Rh2Co4Pt [R3m] by vdW-DF2 -> density of states within about 0.2 eV of the Fermi level 1.368 states/eV per atom, spin polarisation near the Fermi level -23.20 %, largest spin moment on one atom 1.680 μB
Au2PdSn [I-4m2], (100) surface, 6.1 Å film by PBEsol -> surface energy 1.06 J/m²
Sr2MnCu3As4 [P-4m2], Au_Cu defect (5-fold site), 16.7% Au doping by HSE06 (remark: not the ground state) -> density of states within about 0.4 eV of the Fermi level 0.112 states/eV per atom, spin polarisation near the Fermi level 12.30 %, net spin moment of the cell 9.874 μB, largest spin moment on one atom 4.445 μB
W2MoCrN4(11-20) [P-6m2], 7.0 Å thick film by PBEsol -> work function 4.49 eV
RbKCaH4(100) [I4mm], 6.6 Å thick film by PBEsol -> ionization energy 3.83 eV
MgCoAs [Pnma], (010) surface, 9.8 Å film by HSE06 -> work function 4.41 eV
InSbSe [Cm] by rev-vdW-DF2 -> electron effective mass 0.26 electron masses
Mg4YPt2 [P42/mnm], (001) surface, 4.4 Å film by PET-OMAD-S (machine-learned potential) -> surface energy 1.00 J/m²